Computed values

tetragonal O2 Ru1 (space group P42/mnm), rutile-type structure, in shear on (110) along [001], other stresses relaxed
functional: RPBE
true shear stress τ at γ = 21%: 21.1 GPa
true shear stress τ at γ = 24.5%: 23.4 GPa